Crystal, Case, Method, Remark, Activation barrier relative to the adsorbed reactant [eV]
"AlCl3(ads) → AlCl2(ads) + Cl(ads) on Al-terminated RuAl(100), CO-precovered at 11.2 nm⁻²", surface cell area 1.07 nm², rev-vdW-DF2, "this method missed its lab check on clean surfaces' barriers; it may split as it lands; the saddle has no imaginary mode on a rigid slab; the layer rearranges into a higher form than its reference, and a lower one may exist", 1.54